NaMnVO4 in Cmcm, no. 63 | GGA-PBE | net magnetization 0.00 Bohr magnetons per atom
Cu3HgF8 in C2/m, no. 12 | r2SCAN meta-GGA | net magnetization 0.00 Bohr magnetons per atom
Mn2PtAl in I4/mmm, no. 139 | r2SCAN meta-GGA | net magnetization 0.00 Bohr magnetons per atom
SrReO4Cl in Pmn2_1, no. 31 | r2SCAN meta-GGA | net magnetization 0.00 Bohr magnetons per atom
Co2Ni4B3 in I4/mcm | r2SCAN meta-GGA | net magnetization 0.00 Bohr magnetons per atom
PdTcBr6 in R3, no. 146 | r2SCAN+rVV10 | net magnetization 0.12 Bohr magnetons per atom
Cs2KMnO4 in P21/m | r2SCAN meta-GGA | net magnetization 0.00 Bohr magnetons per atom
ThMnSb2 in P4/nmm, no. 129 | r2SCAN meta-GGA (remark: the magnetic order is undecided) | net magnetization 0.92 Bohr magnetons per atom